DFT results

BiCr3(BO3)4 (R32) | r2SCAN+U | m*_DOS (electrons): 4.4 m₀ | effective density of states for electrons at T = 300 K: 2.3e+20 cm^-3 | CB1–CB2 separation within the CBM spin channel: 0.02 eV | spin splitting between the conduction band edges: 0.50 eV | hole effective mass m_h*: 1.6 m₀ | m_dh*: 0.92 m₀
Am(CN2)Cl (P21/m) | r2SCAN | m*_DOS (electrons): 9.6 m₀ | effective density of states for electrons at T = 300 K: 7.5e+20 cm^-3 | CB1–CB2 separation within the CBM spin channel: 0.00 eV | spin splitting between the conduction band edges: 2.66 eV | hole effective mass m_h*: 2.1 m₀ | m_dh*: 2.2 m₀